{"compound": "O vacancy near the interface of SiO2 on Si3N4", "system": "2.7 Å deep in the a-SiO2 layer measured from interface 1, bonded to 2 Si", "method": "hybrid DFT (HSE06)", "remark": "one site in one model; one charge is only metastable; this method missed its lab check", "vertical charge transition level above the VBM of amorphous Si3N4 (charge -2 → -1) [eV]": 3.11, "E_relax after vertical transition (-2 → -1) [eV]": 1.40, "ΔQ (-1/-2) [amu^½ Å]": 8.4}